First-principles data

Crystal	Space group	Case	Method	Result
Mn2V2O7	C2/m	(110) surface, 15.0 Å film	MACE-MPA-0 (machine-learned potential)	surface energy σ 0.5 J m⁻²
monoclinic NaOH	P21/m	(010) surface, 5.1 Å film	r²SCAN	theoretical bandgap 3.1 eV